TASK predicts that an O vacancy with added H near the interface of orthorhombic HfO2(100) on amorphous SiO2 (0.3 Å into the orthorhombic HfO2 from interface 1) (remark: one site in one model; a metastable level in HSE06; the passivant doesn't stay bonded at the defect; includes a wider rearrangement of the stack; its depth differs with its charge; the same calculation in HSE06 missed its lab check) has a defect charge transition energy (0/-1) above the valence band edge of orthorhombic HfO2 of 2.63 eV.